First-principles data

compound  space group  case  functional  remark  result  observed
GaAlBAs₃  Cm  Sn at the As position (site 1 of 3), 1 of 18 replaced  PBEsol  doubtful  M_tot per cell 0.333 Bohr magnetons; largest local spin magnetic moment μ_spin 0.026 Bohr magnetons  -
HfZrS2Te2  Cm  -  rVV10  -  E_f -1.25 eV/atom  -
PuNiC₂  Amm2  -  PBEsol  -  electronic density of states near the Fermi level (within about 0.4 eV) 1.518 states/eV per atom; spin polarisation in the vicinity of the Fermi level 78.51 %; largest local spin magnetic moment μ_spin 4.492 Bohr magnetons  -
Ti₃Ta₂Ru₄Co  P4mm  neutral antisite Ti on the Ta sublattice (site 1 of 2), 40-atom host supercell  r2SCAN+SOC  -  electronic density of states near the Fermi level (within about 0.4 eV) 0.823 states/eV per atom  -
CoAl₄  I4/mmm  Ga at the Al position (12-fold site), 1 of 36 replaced  r²SCAN  -  substitution energy E_sub 0.14 eV  -
Ta₅Mo₂(100) surface  I4/mmm  d_slab = 4.8 Å  r²SCAN  -  surface energy σ 3.08 J/m^2  -
HfSn2S3Se3  R3  sheet, 1 layer  LDA  doubtful  E_vac − E_CBM 5.88 eV  -
Cu₃AsS₄  P-43m  vanadium at the As position, 1 of 4 replaced  optB88-vdW  doubtful: the average over energy may be far from the value at the Fermi level itself, and can even change the other way  electronic density of states near the Fermi level (within about 0.4 eV) 0.397 states/eV per atom  -
NiCu₈Ga₆(0001) surface  R-3  d_slab = 9.9 Å  HSE06  -  electronic density of states near the Fermi level (within about 0.2 eV) 0.256 states/eV per atom  -
manganese disulphide  R-3m  -  LDA  doubtful: it relaxed to a cell whose proportions differ from the given one's by over 8%  orbital magnetic moment of the most magnetic element 0.001 Bohr magnetons  -
β-diuranium trinitride(0001) surface  -  d_slab = 17.0 Å  PBEsol  -  surface energy σ 1.34 J/m^2  -
Ba₃Sr₂Pd  Immm  -  optB88-vdW  -  electronic density of states near the Fermi level (within about 0.4 eV) 0.973 states/eV per atom; Hill-averaged shear modulus G_H 7.54 GPa; Young's modulus (Voigt–Reuss–Hill average) 18.88 GPa; Poisson's ratio from the Hill-averaged bulk and shear moduli 0.252  -
Mn₃Co₄Si  I4/mmm  Zn at the Mn position (site 1 of 2), 1 of 12 replaced  PBEsol  -  lattice parameter along the a axis 3.961 Å; c 11.14 Å; mean dopant-site bond length (CN = 8) 2.435 Å; relative change in volume per atom -0.102 %  -
AcFBrI  R3m  two-dimensional (2D) nanosheet, 1-layer-thick film  r2SCAN+D3(BJ)+SOC  doubtful  E_vac − E_VBM 6.64 eV  -
Y2IrRh  P4/mmm  neutral Ir-on-Rh antisite, 32-atom cell  HSE06  -  electronic density of states near the Fermi level (within about 0.4 eV) 0.331 states/eV per atom  -
rock-salt YN  Fm-3m  -  HSE06  -  calculated largest E_g near the Fermi energy 1.096 eV; calculated ε(lowest unoccupied) − ε(highest occupied) 1.096 eV  band gap = 1.5 eV
Sn₃Te₂S₂  P-1  Se at the Te position, 1 of 10 replaced  SevenNet-l3i5 (machine-learned potential)  -  substitution energy E_sub -0.26 eV  -
NbRhAu(110) surface  I4mm  d_slab = 11.9 Å  HSE06  -  electronic density of states near the Fermi level (within about 0.2 eV) 0.467 states/eV per atom  -
Pt3Ag2Cu2  P-1  -  optB88-vdW  -  electronic density of states near the Fermi level (within about 0.4 eV) 0.571 states/eV per atom  -
C15 TaCo2  Fd-3m  V substituting for Co, 1 in 16  r²SCAN  -  electronic density of states near the Fermi level (within about 0.4 eV) 1.035 states/eV per atom; spin polarisation in the vicinity of the Fermi level 0.06 %; M_tot per cell 23.01 Bohr magnetons; largest local spin magnetic moment μ_spin 1.523 Bohr magnetons  -
Ag₄Al₃  I4mm  Si at the Al position (site 1 of 3), 1 of 15 replaced  LDA  doubtful: it includes the strain energy of another functional's geometry  substitution energy E_sub 0.58 eV  -
Hf₂TiNbN₄  R3m  -  MACE-MPA-0 (machine-learned potential)  -  bulk modulus 279 GPa  -
BaPt₃  R-3m  -  PBEsol  -  E_f -0.57 eV/atom  -
SrRhZn  P4/nmm  (100) surface, 4.5 Å film  AM05  doubtful: it includes the strain energy of another functional's geometry  surface energy σ 1.08 J/m^2  -
ZrRuSi  Cc  neutral Zr vacancy (9-fold site), 36-atom cell  r2SCAN+SOC  -  electronic density of states near the Fermi level (within about 0.4 eV) 0.392 states/eV per atom  -
ordered Cd₀.₂₅Zn₀.₇₅S  R3m  neutral missing S atom (site 1 of 4), 32-atom supercell, referenced to the pure elements  PBEsol  -  defect formation enthalpy ΔH_f 3.77 eV  -
Zr₂TaWC₄  P2/m  Mo at the Ta position, 1 of 4 replaced  PBEsol  -  electronic density of states near the Fermi level (within about 0.4 eV) 0.306 states/eV per atom  -
Ag₃NbS₄  P-43m  Zn at the Ag position, 1 of 12 replaced  Hartree-Fock  -  M_tot per cell 1 Bohr magnetons; largest local spin magnetic moment μ_spin 0.432 Bohr magnetons  -
SrRh2Al2  P4/nmm  (100) surface, 8.6 Å film  PBEsol  -  surface energy σ 1.41 J/m^2  -
Sr2AgGa  P4/mmm  -  PET-OMat-S (machine-learned potential)  -  E_f -0.32 eV/atom  -
stannite copper zinc tin sulphide  -  -  r²SCAN  -  lattice parameter along the a axis 5.407 Å; c 10.85 Å  a = 5.427, c = 10.848 Å (kesterite, powder, X-ray diffraction)
Ca₄NiO₆  R-3c  -  HSE06  -  calculated ε(lowest unoccupied) − ε(highest occupied) 3.043 eV  -